Computed values

| compound | symmetry | theory | remark | lowest zone-centre optic mode frequency (negative when imaginary) [cm⁻¹] |
|---|---|---|---|---|
| ScOCl | P4/nmm | PET-OMat-S+D3(BJ) (machine-learned potential) | doubtful: it relaxed to a cell whose proportions differ from the given one's by over 8% | 38.80 |
| TiSiO$_{4}$ | Cmmm | GGA-PBE | - | 25.89 |